PBEsol gives Ni2CoAl4 [#166] an elastic stiffness coefficient c33 of 156.7 GPa, an elastic stiffness coefficient c44 of 42.67 GPa, a Poisson's ratio from the Hill-averaged bulk and shear moduli of 0.397, a longitudinal acoustic velocity (polycrystalline average) of 5.924 km/s, an isotropic aggregate VS of 2.445 km/s and a ΘD (elastic) of 339.2 K.
PBEsol predicts that Sc2Rh4ZnIn [#166] has an elastic stiffness coefficient c33 of 284.1 GPa, an elastic stiffness coefficient c44 of 66.89 GPa, a Poisson's ratio from the Hill-averaged bulk and shear moduli of 0.312, a longitudinal acoustic velocity (polycrystalline average) of 5.386 km/s, an isotropic aggregate VS of 2.818 km/s and a ΘD (elastic) of 378.0 K.
PBEsol gives Sc3Ir2Ag3 [#189] an elastic stiffness coefficient c33 of 150.3 GPa, an elastic stiffness coefficient c44 of 50.55 GPa, a Poisson's ratio from the Hill-averaged bulk and shear moduli of 0.328, a longitudinal acoustic velocity (polycrystalline average) of 4.310 km/s, an isotropic aggregate VS of 2.180 km/s and a ΘD (elastic) of 278.5 K.
r2SCAN gives LiVTe2 [#194] (in the LiNbTe2 lattice) an elastic stiffness coefficient c33 of 65.39 GPa, an elastic stiffness coefficient c44 of 24.56 GPa, a Poisson's ratio from the Hill-averaged bulk and shear moduli of 0.212, a longitudinal acoustic velocity (polycrystalline average) of 3.734 km/s, an isotropic aggregate VS of 2.257 km/s and a ΘD (elastic) of 261.4 K.